DFT results

4H-SiC (P6_3mc, #186), Rh_{Si} center, 4H polytype, charge -1, spin 1, on the hexagonal site of Si, about Cs symmetry, nucleus: Si with 4 C at 1.85 to 1.89 Å, 3.08 Å from the atom with the most spin, mean of 2 alike by r2SCAN on HSE06 geometries (remark: the ground state is unsure; the isotropic part lacks core polarization) → isotropic hyperfine interaction with the ²⁹Si nucleus -9.10 MHz, ²⁹Si dipolar hyperfine coupling T (A∥ = a_iso + 2T) -0.46 MHz